yttrium gallium sulfide YGaS2 (R-3m) | r2SCAN | magnetization M 0.00 Bohr magnetons per atom
byströmite (magnesium antimonate) | HSE06 | magnetization M 0.00 Bohr magnetons per atom
SrGa2S4 (Fddd) | r2SCAN+rVV10 | magnetization M 0.00 Bohr magnetons per atom
Ti-Mn-Al compound TiMnAl (Imma) | r2SCAN | magnetization M 0.56 Bohr magnetons per atom